Simulation summary

gallium zinc oxide (amorphous, 1 Ga per 2 Zn), Zn atom (bonded to 5 O; 3.90 Å from the defect) at an O vacancy holding one H (charge +1; as H on metal; the missing O was bonded to 1 Ga and 3 Zn; nearest metals Ga at 1.7 Å, Zn at 2.2 Å, Zn at 2.3 Å, Zn at 2.6 Å and Zn at 3.4 Å)
functional: r2SCAN meta-GGA
remark: not checked against measurements; a learned potential made the glass; without the cell's charged background, about 0.2 eV higher per unit of positive charge; with the core hole its sign may differ
initial-state ΔBE(Zn 1s) vs. the Zn mean in the defect-free film: 0.02 eV
initial-state zinc 1s core-electron binding energy minus that of the same atom without the defect: 0.04 eV

gallium zinc oxide (amorphous, 1 Ga per 5 Zn), Zn atom (bonded to 4 O; 3.72 Å from the defect) at an O vacancy holding one H (charge +1; as H on metal; the missing O was bonded to 2 Ga and 1 Zn; nearest metals Ga at 1.7 Å, Zn at 2.0 Å, Ga at 2.9 Å, Zn at 3.1 Å and Ga at 3.4 Å)
functional: r2SCAN meta-GGA
remark: not checked against measurements; a learned potential made the glass; without the cell's charged background, about 0.2 eV higher per unit of positive charge; with the core hole its sign may differ
initial-state ΔBE(Zn 1s) vs. the Zn mean in the defect-free film: 0.46 eV
initial-state zinc 1s core-electron binding energy minus that of the same atom without the defect: 0.23 eV

amorphous In-Ga-Zn oxide (In:Ga:Zn = 2:1:3), Zn atom (bonded to 4 O; 3.10 Å from the defect) at an O vacancy (charge 0; the missing O was bonded to 2 In and 2 Zn; nearest metals In at 1.3 Å, Zn at 2.1 Å, In at 2.4 Å, Zn at 3.1 Å and Zn at 3.1 Å)
functional: r2SCAN meta-GGA
remark: not checked against measurements; a learned potential made the glass; with the core hole its sign may differ
initial-state ΔBE(Zn 1s) vs. the Zn mean in the defect-free film: 0.32 eV
initial-state zinc 1s core-electron binding energy minus that of the same atom without the defect: 0.10 eV

indium zinc oxide (amorphous, 1 In per 5 Zn), Zn atom (bonded to 4 O; 3.77 Å from the defect) at interstitial H (charge -1; as H on metal; nearest metals Zn at 1.7 Å, Zn at 1.7 Å, Zn at 2.1 Å, Zn at 2.6 Å and In at 3.1 Å)
functional: r2SCAN meta-GGA
remark: not checked against measurements; a learned potential made the glass; usually not the lowest form at this charge; without the cell's charged background, about 0.2 eV higher per unit of positive charge; with the core hole its sign may differ
initial-state ΔBE(Zn 1s) vs. the Zn mean in the defect-free film: -0.16 eV
initial-state zinc 1s core-electron binding energy minus that of the same atom without the defect: -0.37 eV